| Compound | Symmetry | Functional | Remark | Result |
|---|---|---|---|---|
| La2CoCrO6 | R-3 | r2SCAN+U shifted to the HSE06 gap | - | photon energy hν at the 1 per micron onset of direct absorption 3.17 eV; computed absorption onset energy minus bandgap 0.16 eV; photon energy hν at the 10 per micron onset of direct absorption 3.55 eV; coefficient of direct absorption for 589 nm light 0.00 per μm; η_max of an ideal 0.5 μm thick solar cell (direct transitions only) 3.0 % |
| DyCo(CN)6·4H2O | Cmcm | r2SCAN+rVV10 shifted to the HSE06 gap | - | RI at 589 nm (along a) 1.67; index of refraction for b-polarized light (589 nm) 1.66; c-axis refractive index at 589 nm 1.65 |
| cubic Laves phase NpFe2 | - | r²SCAN | - | L* (CIELAB colour) 82; CIELAB a* -3; b* 5; metric chroma C*_ab 6 |
| TiSn(PO4)2 | P21/m | r²SCAN | - | second-order elastic constant C44 43.3 GPa; second-order elastic constant C55 34.8 GPa; second-order elastic constant C66 15.1 GPa; second-order elastic constant C15 21.0 GPa; second-order elastic constant C25 19.8 GPa; second-order elastic constant C35 25.6 GPa |
| ScZrMoO6 | P42nm | r2SCAN+U | - | shear modulus 94.8 GPa; modulus of elasticity in tension 247 GPa; Poisson's ratio ν 0.30; ρ_calc 5.03 g/cm3; incompressibility K 210 GPa; elastic anisotropy (universal index) 1.3 |
| HfRh6In5 | Cmmm | r²SCAN | - | ρ × λ (worst axis) 32.2 ×10⁻¹⁶ Ω m² |
| Bi2ZrO5 | Pnma | r2SCAN+SOC | - | valence-band spin splitting 0.00 meV; α (VB spin splitting) 0.00 eV Å; conduction-band spin splitting 0.00 meV; CB spin-splitting coefficient α 0.00 eV Å |
| Y2NiIr | P21/m | r²SCAN | metallic, and in good metals electrons carry most of the heat | ratio of bulk modulus to shear modulus 2.73; longitudinal speed of sound 4.06 km/s; transverse elastic wave velocity v_t 2.02 km/s; average sound velocity 2.26 km/s; characteristic Debye temperature Θ 245 K; κ_min 0.59 W m⁻¹ K⁻¹ |
| MgPt2Ag | P4/mmm | r²SCAN | - | bulk modulus B_0 160 GPa |
| Na2USnCl8 | P2/m | r2SCAN+U | - | magnitude of the U spin magnetic moment with spin-orbit coupling 1.75 μB; total spin magnetic moment with spin-orbit coupling 1.89 μB per formula unit |
| Sr2Cu3O4I2 | I4/mmm | HSE06 | - | computed direct gap E_g^dir 2.53 eV |
| NaLiInF5 | C2/c | r²SCAN | - | EFG tensor eigenvalue V_zz for Na 1.61 ×10²¹ V/m²; (V_xx − V_yy)/V_zz at the Na site 0.40; magnitude of the Na quadrupole coupling constant 4.05 MHz; highest nuclear quadrupole resonance frequency of sodium 2.08 MHz; EFG tensor eigenvalue V_zz for Li 0.052 ×10²¹ V/m²; (V_xx − V_yy)/V_zz at the Li site 0.64 |